DFT results

With r2SCAN+rVV10, we obtain for the etch step H(g) → H (on its neighbour C), with the surface's C-C parted (the first reaction of H• near the C-C back bond of (*C)2(*CH)CH) on hydrogen-terminated diamond(100) (2×1), a single H on every dimer atom (1.01 nm² cell) a C-H separation at the saddle point (bond formed in the reaction) of 1.36 Å and a lower bound on the barrier's imaginary frequency along the reaction coordinate at the transition state of 1099 cm-1.